Simulation summary

Q: What does r2SCAN give for monoclinic Mg2Cd5STe6 in Cm, monoclinic (+2% uniaxial strain along [010])?
A: The volume is 33.3 Å³ per atom.

Q: What does PBEsol give for cubic YOH in F-43m, cubic?
A: The hole mass (harmonic mean over directions) is 1.714 m_e.